First-principles data

According to derived from r²SCAN and from diffusion Monte Carlo on cohesion (with LDA's fixed nodes), yttrium pentaborate (space group P2₁/c, monoclinic) has a volumetric cohesive energy E_coh/V calculated with diffusion QMC of 0.736 eV/Å³.
At the derived from r²SCAN and from diffusion Monte Carlo on cohesion (with LDA's fixed nodes) level, MgB2O4 (space group C2/c) shows a volumetric cohesive energy E_coh/V calculated with diffusion QMC of 0.810 eV/Å³.